Calculated properties

We ran r2SCAN on a neutral native Au interstitial (Au_i) in tetragonal La2Pd4AuSb3 (P-4m2) (30 atoms per supercell) and found that its DOS within ~0.4 eV of EF is 0.410 states/eV per atom.